First-principles data

Task: estimate the PBEsol result for the band of the O-H stretch of hydrogen-bonded OH bonded to Si (one mode per cell) at the reacting site after the step O-HfI3* + NH3 → O-HfI2(NH2)* + HI (earlier: HfI4 binds at O-H and loses I as HI) on α-cristobalite SiO2(101) with 4.9 single silanols per nm² (1.6 nm² cell) (remark: another conformer than in r2SCAN+rVV10; the product may have lower forms).
Answer: d_avg of the bonds involved in the stretching mode 1.022 Å